Q: What does HSE06+D3(BJ) give for an isolated sheet of NiTe (2L, θ = 180°, Te atop Ni) (remark: doubtful)?
A: The electron work function is 5.00 eV.

Task: estimate the MACE-MPA-0 (machine-learned potential) result for TaNbAs4 [P2/m] (1 + 1 superlattice).
Answer: E<sub>form</sub> -0.51 eV/atom

Task: estimate the GGA-PBEsol result for TaNbCo<sub>3</sub>Ru [#10] (1/1 SL).
Answer: mass per unit volume 11.80 g/cm3, mean distance to the closest neighbouring atom 2.509 Å, unit cell dimension a 4.838 Å, lattice constant b 4.741 Å, unit-cell edge length c 6.772 Å and ∠(a, c) of the conventional cell 91.70 deg

Q: What does HSE give for Sn3Pb3SeSTe4 [P1, triclinic] (2:2 superlattice)?
A: The average nearest-neighbor distance around Se (CN = 6) is 3.093 Å.

Q: What does r²SCAN give for Pt<sub>2</sub>Cu<sub>3</sub>Au<sub>3</sub> [#13] (2/2 SL)?
A: The DOS within ~0.4 eV of E<sub>F</sub> is 0.375 states/eV per atom.

Q: What does PET-OMat-S (machine-learned potential) give for La<sub>2</sub>Y<sub>2</sub>Mg<sub>2</sub>AlGa [#99] (1/1 SL)?
A: The B<sub>0</sub> is 42 GPa.

Q: What does HSE give for LiCu<sub>3</sub> [#139]?
A: The V/N is 12.2 Å^3/atom.

Task: estimate the GGA-PBEsol result for CaPdAlSi [#160].
Answer: V/N 20.1 Å^3/atom

Task: estimate the WC result for LaCuAu<sub>2</sub> [#63].
Answer: DOS within ~0.4 eV of E<sub>F</sub> 0.478 states/eV per atom

Q: What does r2SCAN+SOC give for Ta5Ru [Cmmm] (remark: doubtful: it includes the strain energy of another functional's geometry)?
A: The E<sub>form</sub> is -0.20 eV/atom.

Task: estimate the r²SCAN result for NbMoAs<sub>4</sub> [#10] (1/1 SL).
Answer: V/N 17.6 Å^3/atom

Task: estimate the SevenNet-0 (machine-learned potential) result for Bi2O3 [P-3m1].
Answer: single-crystal elastic constant C44 38.76 GPa, Poisson's ratio (Hill) 0.403, longitudinal sound velocity v<sub>l</sub> (polycrystalline) 3.789 km s⁻¹, speed of sound (shear waves, polycrystal) 1.530 km s⁻¹ and elastic Debye temperature θ<sub>D</sub> 206.1 K
In experiments on Bi2O3 (α, P21/c), the Debye temperature is 316 K.

Q: What does GGA-PBEsol give for CrMnAsP [#6] (1/1 SL)?
A: The net magnetic moment μ is 0.70 μB per atom.

Task: estimate the GGA-PBEsol result for FePtCo<sub>2</sub>Pd<sub>8</sub> [#6].
Answer: net magnetic moment μ 0.83 μB per atom

Task: estimate the GGA-PBEsol result for Hf<sub>3</sub>Ti<sub>3</sub>Au<sub>2</sub> [#51] (2/2 SL).
Answer: V/N 18.3 Å^3/atom

Q: What does GGA-PBEsol give for inverse Heusler Fe<sub>2</sub>CoGa?
A: The E<sub>form</sub> is -0.16 eV/atom.